GGA-PBEsol gives Bi1 F2 La1 Te2 (No. 156) (2/2 SL) an effective mass of electrons of 0.56 m₀.

HSE gives a freestanding sheet of ordered In₀.₅Ga₀.₅S (bilayer, 0° twist, S at the hollow site) (remark: doubtful) an electron affinity χ of 3.86 eV.